With optB88-vdW//rev-vdW-DF2, we obtain for SiH4 adsorbed on Si-terminated C54-TiSi2(111) precovered with 8.8 Si per nm² (1.36 nm² cell) (remark: the same calculation in rev-vdW-DF2 missed its lab check on clean surfaces; a pose with a barely broken bond is lower; an adsorbed state may be short-lived) a change in adsorption energy from the clean surface (positive if weaker) of -0.03 eV. With rev-vdW-DF2//r²SCAN+rVV10, we obtain for the etch step (*Si)2(*SiCl)Si• + NF3(g) → (*Si)2(*SiCl)SiF + NF2(g) (the dangling bond taking F from NF3) on (2×1)-reconstructed Si(100) surface with each dimer atom capped by a single Cl (1.18 nm² cell) (remark: r2SCAN+rVV10 missed its lab check on barriers; semilocal DFT tends to lower or remove radicals' barriers) an activation barrier (from the adsorbed state) of 0.03 eV, a transition-state energy (relative to the separated reactants) of -0.13 eV, a reverse barrier (from the adsorbed products) of 2.94 eV and an overall barrier (largest rise from any state to a later one, desorption included) of 0.12 eV. With transition-state theory on HSE06-D3(BJ)//r²SCAN+rVV10, we obtain for the reaction [C6H5N]H* + Mo(NMe2)4 → [C6H5N]Mo(NMe2)3* + HNMe2 (Mo(NMe2)4 = tetrakis(dimethylamido)molybdenum) at a full inhibitor layer of aniline (bound by aniline + OH* → C6H6N* + H2O; 4.5 per nm²) on amorphous Al2O3 with 7.2 OH per nm² (1.11 nm² cell, gas at 10 Pa) (remark: not checked against measurements; from a constrained structure, not a true saddle; one patch of a glass that a learned potential made; the slab has a lower form; with estimated vibrations) a Arrhenius activation energy of the reaction from the adsorbed state (250 °C) of 6.50 eV, a log10 of the rate constant of the reaction from the adsorbed state in s⁻¹ (250 °C) of -53.2 and a log10 of the reaction probability per collision (250 °C) of -66.1. Calculations on (001)-oriented polar orthorhombic Hf₀.₅Zr₀.₅O₂ (space group Pca2_1) between short-circuited tantalum-terminated TaC(111) electrodes (8 cation planes thick, ordered alloy, rock-salt TaC strained to fit the film, abrupt single-domain model, polarization counted from cubic fluorite, planes counted from the interface that the polarization points away from) with r²SCAN+rVV10 (remark: not checked against measurements) yield a density of states at the Fermi level in cation plane 1 of 0.19 per eV per cation, a density of states at the Fermi level in cation plane 2 of 0.012 per eV per cation, a density of states at the Fermi level in cation plane 3 of 0.00080 per eV per cation, a density of states at the Fermi level in cation plane 4 of 7.7e-05 per eV per cation, a density of states at the Fermi level in cation plane 5 of 5.8e-05 per eV per cation and a density of states at the Fermi level in cation plane 6 of 0.00086 per eV per cation. Calculations on a free-standing (100) film of 8 cation layers cut from rock salt (Fm-3m) MgO (2×2 cell, with 2 H2O taken up on each face per 35 Å² cell) with r²SCAN on r²SCAN+rVV10 geometries (remark: not checked against measurements; sensitive to the arrangement of H) yield a magnitude of the difference between its faces' vacuum levels of 0.01 eV. Calculations on polar orthorhombic (Pca21) HfO₂ with Ti on 6.25% of the cation sites ((111) film at 0% biaxial strain, one quasi-random Hf30Ti2O64 cell) with r2SCAN meta-GGA (remark: not checked against measurements) yield a lattice constant a of 5.244 Å, a lattice constant b of 5.009 Å and a lattice constant c of 5.043 Å. With r²SCAN-D4/SMD//B3LYP-D4, we obtain for Si–O bond cleavage in Si(OH)F₂-OSi(OH)₃ (a cluster model of SiO₂) by HF together with H₃O⁺ in aqueous solution (3 further explicit waters, etchant at 1 mol/L, its parts already together, an alternative to the lowest path found, associative path) (remark: this method missed its lab check) a Gibbs energy barrier at 25 °C (largest rise from the reactants or any minimum reached first) of 41.0 kJ/mol. Calculations on Ti on Si's site next to a vacancy of N in beta-Si3N4 [P63/m] (charge 0, spin 1/2, on the N site with 3 Si at a mean 1.73 Å, about Cs symmetry, nucleus: Ti with 4 N at 1.91 to 2.75 Å, part of the defect and with the most spin) with PBEsol on HSE06 geometries (remark: not checked against measurements) yield a quadrupole coupling eQVzz/h of ⁴⁷Ti of 17.6 MHz. Calculations on the gas-phase reaction GeH3(NMe2) → GeH2 + HNMe2 with transition-state theory on ωB97M(2)//PBE0-D3(BJ) (remark: not checked against measurements) yield a log10 of the high-pressure rate constant in s⁻¹ (200 °C) of -11.3, a log10 of the high-pressure rate constant in s⁻¹ (300 °C) of -7.0 and a log10 of the high-pressure rate constant in s⁻¹ (400 °C) of -4.0. With r²SCAN+rVV10, we obtain for wurtzite Al0.67Sc0.33N with Lu on 16.7% of the cation sites (stress-free, one quasi-random Al24Sc16Lu8N48 cell, uniform polarization reversal through the layered hexagonal structure) (remark: this method missed its lab check; real films switch at far lower fields) an intrinsic coercive field from the path's steepest slope (forward) of 9.1 MV/cm and an intrinsic coercive field from the path's steepest slope (backward) of 9.4 MV/cm. Calculations on one Ne atom on free-standing pristine monolayer 1H-WSe2 (in its well within the opening) with r²SCAN+rVV10 yield a distance from the sheet's mid-plane of 0.00 Å, a Bader charge of Ne of -0.13 e, a shortest distance from the guest Ne to the sheet's W of 2.20 Å, a widening of the opening (mean in-plane move of the nearest atoms away from the guest) of 0.29 Å, a largest displacement of an atom of the sheet of 0.29 Å and a net spin moment of 0.00 μB. Calculations on the twin-like I3 (T2) stacking fault on (0001) planes in ruthenium [No. 194] with RPBE on r²SCAN geometries (remark: not checked against measurements) yield a fault energy of 720 mJ/m². Calculations on the reaction O-H* + Hf(OiPr)4 → O-Hf(OiPr)3* + iPrOH (Hf(OiPr)4 = tetraisopropoxohafnium) on native cobalt oxide, modelled as wurtzite CoO(0001) with 5.7 bridging OH/nm² (1.40 nm² cell) with optB88-vdW//r²SCAN+rVV10 (remark: r2SCAN+rVV10 missed its lab check on barriers; this method nearly closes the oxide's gap) yield a transition-state energy (relative to the separated reactants) of -2.44 eV. With r²SCAN+rVV10, we obtain for the etch step *AlF + *F → AlF2(g) (the Al is an adatom, and takes F from the terrace) on Al(111) with 0.9 F/nm² on the terrace (1.10 nm² cell) (remark: the saddle may be that of another motion) a zero-point correction to the activation barrier (from the start of the path) of -0.01 eV. With r²SCAN+rVV10, we obtain for Yb-doped m-ZrO₂ (P21/c), 6.25 cat% Yb, with 1.56% compensating O vacancies (stress-free, one quasi-random Zr30Yb2O63 cell) (remark: not checked against measurements) a Hill bulk modulus of 172 GPa and a Hill shear modulus of 90 GPa. Calculations on CH₂CHCH₂ adsorbed on Ni/Si-terminated NiSi(111) (1.16 nm² cell) with rev-vdW-DF2 yield a work function (3.5 per nm²) of 4.01 eV, a mean Bader charge per adsorbate (3.5 per nm²) of -1.38 e, a work function (5.2 per nm²) of 4.02 eV and a mean Bader charge per adsorbate (5.2 per nm²) of -1.20 e.